In/Nb co-substituted Pca2₁ ZrO2 (In on 3.12% of cation sites, Nb on 3.12% of cation sites), unstressed, disorder represented by a single Zr30InNbO64 quasirandom cell by r2SCAN+rVV10 -> volume per cation site 33.86 Å³, mean polar displacement of the anions from their fluorite sites 0.286 Å
bixbyite indium oxide [Ia-3, #206], iron-on-indium substitution, charge 0, spin 5/2, on the In site with 6 O at a mean 2.19 Å, about C2 symmetry, nucleus: In with 6 O at 2.12 to 2.24 Å, 3.35 Å from the atom with the most spin, mean of 2 alike by r2SCAN on HSE06 geometries -> net spin on the atom (in its Voronoi cell) 0.001 electrons
a-HfO2 with an areal fluorine density of 6.7×10¹⁴ cm⁻², reaction HfBr4* → Hf vacancy + HfBr4(g) at a top Hf atom (originally bonded to 5 F and 1 O), 1.19 nm² supercell by RPBE//r2SCAN+rVV10 (remark: not checked against measurements; a state may be metastable; one patch of a glass that a learned potential made; the surface is metastable, as it has a lower form) -> desorption energy of the etch product 0.96 eV
gas-phase dissociative electron attachment e⁻ + Si(allyl)Me3 → SiMe3⁻ + allyl by ωB97M-V//ωB97X-D3(BJ) (remark: not checked against measurements) -> thermochemical threshold energy at 0 K 2.42 eV
Ru adatom on Ru/Si-terminated Pnma Ru2Si(010), ideal bulk-truncated surface by r2SCAN (remark: this method missed its lab check on pure metals' adatoms; its lowest form is Ru on Si's site plus Si adatom; may include the magnetism of the slab's underside; uses lower magnetic states in which it wasn't relaxed; this ideal face wouldn't be stable in equilibrium) -> migration barrier (along [100]) 0.61 eV, activation energy of diffusion, formation plus migration (along [100], stoichiometric crystal at 300 °C) 1.95 eV, saddle-point energy relative to the unreconstructed defect (along [100]) 0.53 eV, migration barrier (across [100]) 0.97 eV, activation energy of diffusion, formation plus migration (across [100], stoichiometric crystal at 300 °C) 2.31 eV, saddle-point energy relative to the unreconstructed defect (across [100]) 0.89 eV
L21 ScCu2In, after r2SCAN structural relaxation by PBEsol -> mean Fermi velocity 6.47 ×10⁵ m/s
the gas-phase dissociative ionization e⁻ + (SiF3)2O → SiF3OSiF2⁺ (rearranged) + F + 2 e⁻, parent molecule: hexafluorodisiloxane by ωB97M-V//ωB97X-D3(BJ) (remark: not checked against measurements) -> thermochemical threshold energy at 0 K 15.23 eV
the reaction CH2C(C)CH2* + O* → CH2C(C)CH* + OH* on Ru(10-11) by rev-vdW-DF2 (remark: not checked against measurements) -> reaction energy (each species adsorbed separately) 0.44 eV
SiHN(CH3)2* decomposition to N(CH3)2* + SiH* on an Si-terminated IrSi(011) slab with axes labelled so that b < a < c by harmonic transition-state theory on rev-vdW-DF2 (remark: this method missed its lab check on barriers) -> log10 of the forward rate constant in s⁻¹ (200 °C) 6.3, log10 of the forward rate constant in s⁻¹ (300 °C) 7.6, log10 of the forward rate constant in s⁻¹ (400 °C) 8.6, log10 of the backward rate constant in s⁻¹ (300 °C, per site at unit coverages) 11.4
TiCpCl3 adsorbed on Al-terminated Al3Ti(110) by optB88-vdW//rev-vdW-DF2 (remark: the same calculation in rev-vdW-DF2 missed its lab check on binding energies) -> harmonic free energy of adsorption at 10 Pa (200 °C) 0.22 eV, harmonic free energy of adsorption at 10 Pa (300 °C) 0.48 eV, harmonic free energy of adsorption at 10 Pa (400 °C) 0.73 eV
(10-11) TB in TaN (WC structure) by r2SCAN -> shortest N-N distance 2.71 Å, shortest N-Ta distance 2.06 Å, shortest Ta-Ta distance 2.78 Å
the gas-phase dissociative electron attachment e⁻ + GaMe(tBu) → Ga(tBu) + CH3⁻ by CCSD(T)//ωB97X-D3(BJ) (remark: not checked against measurements) -> thermochemical threshold energy at 0 K 1.38 eV